WMo₃S₄Te₄ (space group Pmm2), neutral vacancy on the S sublattice (next to 3 Mo), 24-atom supercell, referenced to the pure elements | MACE-MPA-0 (machine-learned potential) (remark: doubtful: it includes the strain energy of another functional's geometry) | energy of formation: 2.51 eV
YPdZnGe₂ (space group I4̄m2), neutral Ge-on-Pd antisite defect, 25-atom supercell, referenced to the pure elements | HSE (remark: doubtful: it includes the strain energy of another functional's geometry) | energy of formation: 3.53 eV